DFT results

Crystal	Space group	Functional	Remark	Total magnetic moment per atom [μB/atom]
orthorhombic CaTiO3	Pnma	r²SCAN+U	-	0.0
Li5Pd6Pb6	R-3	r²SCAN	-	0.0
Sc2ZrAs2	P4/mbm	r²SCAN	the magnetic order is undecided	0.0
RbFe2F7	P4/mmm	r²SCAN+U	-	0.0